| formula | symmetry | system | functional | result |
|---|---|---|---|---|
| monoclinic SbAs$_2$Se$_6$ | C2/c, #15 | point defect Te$_{As}$, site fraction 1/8 | DFT (PBEsol) | density of states within about 0.4 eV of the Fermi level 0.275 states/eV per atom |
| TaNb2N3 | Imm2 | W substituting for Nb (site 2 of 2), 1 in 8 | PET-OMAD-S (machine-learned potential) | substitution energy 1.68 eV |
| tetragonal SrPdAuSi$_2$ | I$\bar{4}$m2, #119 | (100) surface plane, thickness t = 8.7 Å | r2SCAN meta-GGA | mean distance to the nearest neighbour 2.600 Å; distance between the film's outermost nuclei 6.758 Å; shortest distance between two atoms 2.394 Å |
| tetragonal Sc$_4$SbTe$_3$ | I4/mmm, #139 | neutral point defect Sc$_{i}$, 32-atom supercell, referenced to the pure elements | PET-MAD-S 1.6 (machine-learned potential) | formation energy 3.09 eV |